Calculated properties

At the r2SCAN level, rhombohedral Ca2 Pd3 Si1 in R-3m, #166 (-1% biaxial strain in the (11-20) plane) shows a strain perpendicular to the (11-20) plane of 0.757 %.

According to r2SCAN, trigonal ordered Sn₀.₅Ge₀.₅ in P3m1, #156 (-0.75% biaxial strain in the (11-20) plane) has a strain perpendicular to the (11-20) plane of 0.431 %.

At the r2SCAN level, trigonal Cu1 Ni1 Sb2 in P-3m1, #164 (+1% biaxial strain in the (11-20) plane) shows a strain perpendicular to the (11-20) plane of -0.882 %.

At the r2SCAN level, 8H-ZnS (+0.8% biaxial strain in the (11-20) plane) shows a strain perpendicular to the (11-20) plane of -0.628 %.